With AM05, we obtain for a gallium-for-tin substitution (Ga_{Sn}) (next to 5 S and 1 Te) in Sn4S6SeTe in Cm (1 in 8) (remark: doubtful: it includes the strain energy of another functional's geometry) a substitution energy E_sub of 0.38 eV.

Calculations on Zn substituting for Ge in SrCo2GeP in I4mm (1 in 5) with DFT-PBEsol yield a substitution energy E_sub of 0.82 eV.

With r2SCAN+SOC, we obtain for Sb substituting for Ti in Ti2Ag in I4/mmm (1 in 18) (remark: doubtful: it includes the strain energy of another functional's geometry) a substitution energy E_sub of -0.48 eV.

With SevenNet-0 (machine-learned potential), we obtain for a gold-for-platinum substitution (Au_{Pt}) (7-fold site) in Pt3SrSi2 in P63/mmc (1 in 18) a substitution energy E_sub of 0.99 eV.

Calculations on a gallium-for-indium substitution (Ga_{In}) in Pb3InZr5 in P63/mcm (1 in 4) with hybrid DFT (HSE06) yield a substitution energy E_sub of -1.01 eV.

Calculations on a vanadium-for-niobium substitution (8-fold site) in CrMo3Nb4 in P4/mmm (1 in 16) with DFT-PBEsol yield a substitution energy E_sub of 0.16 eV.

Calculations on a zinc-for-palladium substitution (Zn_{Pd}) in In6Pd4Sr in I-42m (1 in 12) with DFT-PBEsol yield a substitution energy E_sub of 0.85 eV.

With hybrid DFT (HSE06), we obtain for a cobalt-for-nickel substitution (Co_{Ni}) (site 1 of 2) in Ni6MoHf in P-6m2 (1 in 18) a substitution energy E_sub of 0.89 eV.

With DFT (LDA), we obtain for a nickel-for-cobalt substitution (Ni_{Co}) in CoMo3 in Pm-3n (1 in 8) (remark: doubtful: it includes the strain energy of another functional's geometry) a substitution energy E_sub of -0.09 eV.

Calculations on a carbon-for-nitrogen substitution (C_{N}) in Y4N3 in Pm-3m (1 in 24) with BLYP (remark: doubtful: it includes the strain energy of another functional's geometry) yield a substitution energy E_sub of 2.66 eV.

With BEEF-vdW, we obtain for Zn substituting for Ag (site 1 of 2) in BeAg2SiSe4 in I-4 (1 in 10) (remark: doubtful: it includes the strain energy of another functional's geometry) a substitution energy E_sub of 0.73 eV.

With r2SCAN+SOC, we obtain for a zirconium-for-lanthanum substitution (Zr_{La}) (20-fold site) in NiPt8La3 in R-3m (1 in 12) (remark: doubtful: it includes the strain energy of another functional's geometry) a substitution energy E_sub of 1.94 eV.

With MS-B86bl, we obtain for a hafnium-for-scandium substitution (Hf_{Sc}) (site 3 of 3) in In2Sc3Y2N7 in R3m (1 in 9) (remark: doubtful: it includes the strain energy of another functional's geometry) a substitution energy E_sub of 0.03 eV.

With SOGGA, we obtain for a molybdenum-for-ruthenium substitution (Mo_{Ru}) in RuMnYC2 in I-4m2 (1 in 5) (remark: doubtful: it includes the strain energy of another functional's geometry) a substitution energy E_sub of 0.56 eV.

Calculations on an iridium-for-gallium substitution (Ir_{Ga}) in zinc blende GaSb (1 in 16) with r2SCAN+D3(BJ) (remark: doubtful) yield a substitution energy E_sub of 1.97 eV.

With hybrid DFT (HSE06), we obtain for a nickel-for-silicon substitution (Ni_{Si}) (site 2 of 2) in Pd2Si in P31m (1 in 9) (remark: doubtful) a substitution energy E_sub of 2.56 eV.